Calculated properties

According to r2SCAN, Ag2MgF8 (P21/c) (at 600 K) has a cubic forces at classical thermal displacements percent of harmonic of 27, a four phonon percent of heat carrying phonons scattering of 25 and a tunnelling percent of conductivity of 39. According to r2SCAN, GaAl7N8 (Cm) has a Frohlich coupling (hole) of 1.5 and a Frohlich coupling (electron) of 0.68. At the r2SCAN level, Li4TiO4 (Cmcm) shows a formation energy of -2.58 eV/atom. According to r2SCAN, Ba3MgTiWO9 (P63mc) (remark: signs depend on the cell's orientation) has an electrons' part of the Pockels coefficient (r33) of 0.59 pm/V, an electrons' part of the Pockels coefficient (r13) of -0.15 pm/V and an electrons' part of the Pockels coefficient (r51) of -0.15 pm/V. According to r²SCAN + SOC, holes in Cs2LiScCl6 (R-3m) has a Seebeck coefficient at 300 K (doping 1e+18 per cm³) of 616 μV/K, a Seebeck coefficient at 300 K (doping 1e+19 per cm³) of 420 μV/K, a Seebeck coefficient at 300 K (doping 1e+20 per cm³) of 240 μV/K and a Seebeck coefficient at 300 K (doping 1e+21 per cm³) of 133 μV/K. According to r²SCAN+U, YMnTeO6 (C2/c) has a mean phonon frequency (Y) of 167 cm-1, a mean phonon frequency (Mn) of 289 cm-1, a mean phonon frequency (Te) of 257 cm-1 and a mean phonon frequency (O) of 453 cm-1. According to HSE06 + SOC, holes in CsCd(NO2)3 (R3) has a Seebeck coefficient at 900 K (doping 1e+18 per cm³) of 796 μV/K, a Seebeck coefficient at 900 K (doping 1e+19 per cm³) of 598 μV/K, a Seebeck coefficient at 900 K (doping 1e+20 per cm³) of 400 μV/K and a Seebeck coefficient at 900 K (doping 1e+21 per cm³) of 200 μV/K. According to HSE06 + SOC, holes in PbS (Cmcm) has a highest power factor over relaxation time (with a coefficient of at least 100 microvolt per K, 300 K) of 14 ×10¹⁰ W/(m K² s). At the r²SCAN + SOC level, La5AgSe8 (I-4) shows a undoped conductivity over relaxation time (900 K) of 0.00020 ×10¹⁸ per Ω m s. According to r²SCAN+rVV10, YBiSe3 (P21/m) (at 300 K) has a cubic forces at classical thermal displacements percent of harmonic of 20, a four phonon percent of heat carrying phonons scattering of 8 and a tunnelling percent of conductivity of 7. At the r²SCAN+rVV10 level, CaLaAgTe2Se (Cmcm) shows a mean on site force constant (Ag) of 57 N/m, a mean on site force constant (Ca) of 35 N/m, a mean on site force constant (La) of 103 N/m, a mean on site force constant (Te) of 80 N/m and a mean on site force constant (Se) of 81 N/m. At the r²SCAN + SOC level, mobile electrons in Ba2PdHfO6 (Fm-3m) shows a Seebeck coefficient at 600 K (doping 1e+18 per cm³) of -731 μV/K, a Seebeck coefficient at 600 K (doping 1e+19 per cm³) of -533 μV/K, a Seebeck coefficient at 600 K (doping 1e+20 per cm³) of -336 μV/K and a Seebeck coefficient at 600 K (doping 1e+21 per cm³) of -148 μV/K.